* cubic Sc2O3, chlorine atom occupying an oxygen lattice site: DD-RSH-CAM (remark: this method missed its lab check) highest stable charge q 1 e, lowest thermodynamically stable charge state -1 e
* AlIn3As4 in P-43m, carbon atom occupying an indium lattice site, ordered phase of the alloy: DFT-HSE06 (remark: this method missed its lab check) highest stable charge q 1 e, lowest thermodynamically stable charge state 0.00 e
* cubic TiSrO3, nickel atom occupying a strontium lattice site: DFT-HSE06 (remark: a charge may not be stable; this method missed its lab check) highest stable charge q 2 e
* In4AsP3 in P-43m, C on P's site, an ordered alloy: r²SCAN+rVV10 with HSE06 band edges (remark: this method missed its lab check) highest stable charge q 0.00 e, lowest thermodynamically stable charge state -1 e